Computed values

compound & space group & functional & S-wave velocity of the polycrystalline material [km s⁻¹] & Θ$_D$ (elastic) [K] \\
\hline
RuNi$_8$ & I4/mmm & DFT-PBEsol & 3.347 & 503.9 \\
Pb2AlTaO6 & Pmm2 & DFT-PBEsol & 3.330 & 479.0 \\